Computed values

| formula | space group | case | method | DOS within ~0.2 eV of E<sub>F</sub> [states/eV per atom] | spin polarization around the Fermi energy [%] | largest local spin magnetic moment μ<sub>spin</sub> [μ_B] |
|---|---|---|---|---|---|---|
| AlCdCuMn | P4mm, no. 99 | (110) surface, t<sub>film</sub> = 8.0 Å | WC | 0.561 | -21.53 | 3.285 |